Calculated properties

formula & symmetry & case & method & remark & result \\
\hline
NbZrCN & P4mm, no. 99 & (4+4) SL & PBE & - & DOS near E$_F$ (about ±0.4 eV) 0.351 states/eV per atom \\
La2AlGaO6 & P4/mmm & 2 + 2 superlattice & PBEsol & - & calculated band gap 3.3 eV \\
ordered In$_{0.5}$Ga$_{0.5}$Se$_{0.5}$S$_{0.5}$ & Pm, no. 6 & (3+3) SL & PBEsol & - & average distance from S to its 3 nearest neighbors 2.475 Å; average distance from Se to its 3 nearest neighbors 2.583 Å \\
ordered Si$_{0.5}$Ge$_{0.5}$O$_2$ & F$\bar{4}$3m, no. 216 & - & LDA & doubtful & hole conductivity effective mass (directional harmonic mean) 1.886 m₀ \\
Sb2SeTe2 & - & sheet, two layers, parallel, Te over Te & PBE+D3 & doubtful & electron affinity 4.9 eV \\
delafossite AgScO$_2$ & R$\bar{3}$m, no. 166 & - & PBEsol & doubtful & hole conductivity effective mass (directional harmonic mean) 0.627 m₀ \\
VAl$_2$SbO$_8$ & P3m1, no. 156 & (1+1) SL & optB88-vdW & - & formation enthalpy -2.2 eV/atom \\
ZrHfO4 & Cmmm & - & PBE & - & hole conductivity effective mass (directional harmonic mean) 2.056 m₀ \\
SnAlZr$_3$Hf$_3$ & R3, no. 146 & (1+1) SL & r2SCAN & - & theoretical density 9.252 g/cc; average nearest-neighbor distance 2.832 Å; lattice constant a 7.856 Å; lattice constant c 9.619 Å; average distance from Zr to its 14 nearest neighbors 3.229 Å; average distance from Hf to its 14 nearest neighbors 3.227 Å \\
ordered Ga$_{0.5}$Al$_{0.5}$Sb$_{0.5}$As$_{0.5}$ & Pm, no. 6 & (3+3) SL & PBE & - & average distance from Sb to its 4 nearest neighbors 2.661 Å; average distance from As to its 4 nearest neighbors 2.527 Å \\
ordered Sn$_{0.5}$Ge$_{0.5}$Te$_{0.25}$S$_{0.25}$Se$_{0.5}$ & Pm, no. 6 & (1+1) SL & rev-vdW-DF2 & - & average distance from S to its 3 nearest neighbors 2.687 Å; average distance from Te to its 3 nearest neighbors 2.786 Å \\
MgPbSe$_2$ & P6$_3$mc, no. 186 & - & RPBE & - & calculated band gap 1.4 eV \\
ZnCdHg4S2Te4 & P3m1 & 2 + 2 superlattice & Stillinger-Weber (force field) & - & V/N 29 Å³/atom \\
ordered SnSSe$_{0.75}$Te$_{0.25}$ & P3m1, no. 156 & - & PBE+D3(BJ) & - & V/N 24 Å³/atom \\
Tl$_2$TeCl$_6$ & Fm$\bar{3}$m, no. 225 & - & PW91 & - & calculated band gap 2.2 eV \\
PtNiFe$_6$ & P4/mmm, no. 123 & (1+1) SL & PBEsol & - & formation enthalpy 0.0 eV/atom \\
GeBi2SeTe3 & - & sheet, two layers, parallel, Se over Bi & HSE03 & doubtful: the step to a band edge, which was taken from another method's bands, may not hold here & work function φ 4.1 eV \\
CoPd$_3$Se$_2$Te$_2$ & P3m1, no. 156 & - & PBEsol+SOC & - & DOS near E$_F$ (about ±0.4 eV) 0.706 states/eV per atom \\
Ni$_2$PtPdCo & Pc, no. 7 & (2+2) SL & PBEsol & - & average distance from Pt to its 12 nearest neighbors 2.619 Å; average distance from Pd to its 12 nearest neighbors 2.621 Å \\
Co$_3$Mn & Pmm2, no. 25 & - & PBE & doubtful & theoretical density 9.028 g/cc; average nearest-neighbor distance 2.443 Å; lattice constant a 2.483 Å; lattice parameter b 3.970 Å; lattice constant c 4.323 Å; average distance from Mn to its 12 nearest neighbors 2.471 Å \\
W4S4Se3Te & Pm & - & r2SCAN+D3(BJ) & - & average distance from W to its 6 nearest neighbors 2.493 Å \\
Hg$_2$Nb$_3$Zr$_3$ & R32, no. 155 & (1+1) SL & SevenNet-0 (machine-learned potential) & - & formation enthalpy 0.0 eV/atom \\
Al$_2$Co$_4$WTi & P4/mmm, no. 123 & (1+1) SL & rSCAN & - & calculated band gap 0.0 eV \\
Mg$_2$PbHgSe$_4$ & P3m1, no. 156 & (1+1) SL & PBEsol & - & CBM effective mass 0.12 m₀ \\
Cu$_4$YCeSi$_2$Ge$_2$ & P4mm, no. 99 & (1+1) SL & PBEsol & - & formation enthalpy -0.6 eV/atom \\
Nb$_2$TaN$_3$ & Cm, no. 8 & - & r2SCAN & - & DOS near E$_F$ (about ±0.4 eV) 0.080 states/eV per atom \\
NbTiSiGe & Pmm2, no. 25 & - & PET-OMat-S (machine-learned potential) & doubtful: it relaxed to a cell whose proportions differ from the given one's by over 8% & bulk modulus K 134 GPa \\
ordered AlAs$_{0.5}$Sb$_{0.5}$ & R3m, no. 160 & - & revTPSS & - & formation enthalpy -0.2 eV/atom \\
InBr & Cmcm, no. 63 & - & PBEsol & - & hole conductivity effective mass (directional harmonic mean) 0.236 m₀; highest Gamma-point phonon wavenumber of the calculated cell 100.0 1/cm \\
Cd2Sn2SSe2Te & Pmm2 & 2 + 2 superlattice & r2SCAN & - & formation enthalpy -0.4 eV/atom \\
PdPtAu2 & P-6m2 & 2 + 2 superlattice & AM05 & - & DOS near E$_F$ (about ±0.4 eV) 0.606 states/eV per atom \\
B2 MoTa & - & (1+1) SL & PBEsol & - & V/N 16 Å³/atom \\